rev-vdW-DF2 predicts that the reaction Ir(MeCp)(cod)* → Ir(MeCp)* + cod* on Ir(211) precovered with 5.5 H per nm² (1.82 nm² cell, cod: 1,5-cyclooctadiene) (remark: this method missed its lab check on clean surfaces' barriers; the barrier may be far too high, as the path may not begin at the reactant's lowest pose; a lower path may have been missed; any barrier to entering the layer is left out) has a TS energy vs. gas-phase reactant of -2.24 eV.
r2SCAN+rVV10//rev-vdW-DF2 gives CH3CH2I(a) → CH2CH2I(a) + H(a) on Ru(0001) precovered with 1.3 2,3-dimethylbutadiene/nm² (1.59 nm² cell, dmbd: 2,3-dimethylbutadiene) (remark: the same calculation in rev-vdW-DF2 missed its lab check on clean surfaces' barriers; any barrier to entering the layer is left out; a reactant or product has no intact minimum; further bonds break past the saddle) a TS energy vs. gas-phase reactant of -1.28 eV.
r2SCAN+rVV10//rev-vdW-DF2 gives MoOCl3* → MoOCl2* + Cl* on Mo(110) precovered with 10.7 O/nm² (1.12 nm² cell) (remark: the same calculation in rev-vdW-DF2 missed its lab check on clean surfaces' barriers; the layer has a lower arrangement that the search missed; the layer rearranges into a higher form than its reference, and a lower one may exist) a TS energy vs. gas-phase reactant of -3.06 eV and an E_TS(covered) − E_TS(clean), both relative to the gas phase of 2.51 eV.
rev-vdW-DF2 predicts that the reaction Rh(MeCp)(chd)* → Rh(chd)* + (MeCp)* on Rh(100) (chd: 1,3-cyclohexadiene) (remark: this method missed its lab check; the path may rise further; only an estimate, as no saddle converged) has a TS energy vs. gas-phase reactant of -1.55 eV.